Calculated properties

| crystal | symmetry | case | method | result |
|---|---|---|---|---|
| InGa5P6 | R3 | - | PBEsol+D3 | electron effective mass m* 0.16 m_0 |
| CaGa2P2 | P63/mmc | +2.4% biaxial strain in the (0001) plane, other dimensions held | PBE | lowest ω$_{opt}$(Γ) (< 0 if imaginary) 55.94 cm-1 |
| MnFePd$_3$Ni$_3$ | P4mm | (001) plane strained biaxially by -1.5% | PBEsol | total magnetic moment per atom 1.20 μB/atom |
| Na$_3$Cu$_5$O$_4$ | Cm | -2.4% biaxial strain parallel to (001), zero out-of-plane strain | HSEsol | calculated electronic band gap 2.30 eV |